Computed values

At the PBEsol level, AgKO2 (P2/m, monoclinic) shows a volume of 15.6 Å^3/atom. According to PET-OMAD-S+D3(BJ) (machine-learned potential), Cs2CaZn2Se2S2 (C2/m) has a volume of 25.4 Å^3/atom.